Formula	Space group	Theory	Remark	Energy of mixing from CaHgAs and CaHgP in the P-62m structure [meV/atom]
Ca3Hg3As2P	P-62m	PBEsol	doubtful: the cell and its end members may not have kept one structure	0.146